First-principles data

1. Ca₂VWO₆ [P2₁/c]: r2SCAN+U magnetic moment per atom 0.0 μ_B/atom
2. BaCuTe2O7 [Ama2]: r2SCAN magnetic moment per atom 0.0 μ_B/atom
3. RuBr₃ [P6₃/mcm]: r2SCAN+rVV10 magnetic moment per atom 0.1 μ_B/atom
4. CuIrF₆ [P-1]: r2SCAN magnetic moment per atom 0.2 μ_B/atom
5. NpH₃CPO₅ [P-1]: r2SCAN+rVV10 magnetic moment per atom 0.0 μ_B/atom
6. KYb(BH₄)₄ [C2/c]: r2SCAN magnetic moment per atom 0.0 μ_B/atom
7. BaY2CoO5 [Pnma]: r2SCAN+U magnetic moment per atom 0.0 μ_B/atom
8. CoCrS₂ [P-4m2]: r2SCAN+rVV10 magnetic moment per atom 0.0 μ_B/atom
9. NiAlCr₄S₈ [F-43m]: r2SCAN magnetic moment per atom 0.0 μ_B/atom
10. SrLa₃Mn₃CrO₁₂ [R3]: r2SCAN+U magnetic moment per atom 0.4 μ_B/atom
11. Gd₂GeO₅ [C2/c]: r2SCAN magnetic moment per atom 0.0 μ_B/atom
12. delafossite YbAgO₂: r2SCAN magnetic moment per atom 0.0 μ_B/atom
13. Ni2GaSbO6 [R3]: r2SCAN+U magnetic moment per atom 0.0 μ_B/atom
14. Pd₂CrO₆ [P-1]: r2SCAN+rVV10 magnetic moment per atom 0.2 μ_B/atom
15. CrVMo₂O₆ [R3]: r2SCAN+U magnetic moment per atom 0.0 μ_B/atom
16. Sc₅Cl₈ [C2/m]: r2SCAN+rVV10 magnetic moment per atom 0.0 μ_B/atom